Calculated properties

Q: What does DFT (r2SCAN) give for Nb2Ta7 (space group No. 164)?
A: The elastic constant C11 is 281 GPa, the elastic constant C12 is 154 GPa, the elastic constant C13 is 154 GPa, the elastic constant C33 is 282 GPa, the elastic constant C44 is 59.0 GPa and the elastic constant C14 is -2.8 GPa.

Task: estimate the DFT (r2SCAN) result for VNbBaO6 (space group No. 143).
Answer: elastic constant C15 19.6 GPa

Q: What does DFT (r2SCAN) give for T′-CuPr2O4 (space group No. 139)?
A: The elastic constant C11 is 252 GPa, the elastic constant C12 is 152 GPa, the elastic constant C13 is 71.6 GPa, the elastic constant C33 is 235 GPa, the elastic constant C44 is 46.0 GPa and the elastic constant C66 is 121 GPa.

Q: What does DFT (r2SCAN) give for AuKO2 (space group No. 47)?
A: The elastic constant C44 is 20.1 GPa, the elastic constant C55 is 19.4 GPa and the elastic constant C66 is 7.6 GPa.

Q: What does DFT (r2SCAN) give for MgP4 (space group No. 14)?
A: The elastic constant C44 is 53.9 GPa, the elastic constant C55 is 37.8 GPa, the elastic constant C66 is 48.1 GPa, the elastic constant C15 is -4.9 GPa, the elastic constant C25 is 1.3 GPa and the elastic constant C35 is -12.6 GPa.

Task: estimate the DFT (r2SCAN) result for SnCuF6 (space group No. 15).
Answer: elastic constant C11 65.0 GPa, elastic constant C12 15.7 GPa, elastic constant C13 37.6 GPa, elastic constant C22 62.4 GPa, elastic constant C23 30.4 GPa and elastic constant C33 106 GPa

Task: estimate the DFT (r2SCAN) result for Zr5PdSb3 (space group P63/mcm).
Answer: elastic constant C11 220 GPa, elastic constant C12 94.0 GPa, elastic constant C13 64.1 GPa, elastic constant C33 240 GPa and elastic constant C44 50.4 GPa

Task: estimate the DFT (r2SCAN) result for CoPSe (space group No. 29).
Answer: elastic constant C44 101 GPa, elastic constant C55 104 GPa and elastic constant C66 102 GPa

Task: estimate the DFT (r2SCAN) result for SnRuCoMn (space group No. 216).
Answer: elastic constant C11 235 GPa, elastic constant C12 133 GPa and elastic constant C44 116 GPa

Task: estimate the DFT (r2SCAN) result for cubic Laves phase LuAl2 (space group Fd-3m).
Answer: elastic constant C11 200 GPa, elastic constant C12 36.7 GPa and elastic constant C44 67.1 GPa

Task: estimate the DFT (r2SCAN) result for Al2AgMg2 (space group No. 12).
Answer: elastic constant C44 13.2 GPa, elastic constant C55 31.5 GPa, elastic constant C66 45.5 GPa, elastic constant C15 34.2 GPa, elastic constant C25 -16.3 GPa and elastic constant C35 -2.1 GPa

Task: estimate the DFT (r2SCAN) result for NiZrHfSi2 (space group No. 12).
Answer: elastic constant C11 246 GPa, elastic constant C12 138 GPa, elastic constant C13 134 GPa, elastic constant C22 259 GPa, elastic constant C23 109 GPa and elastic constant C33 259 GPa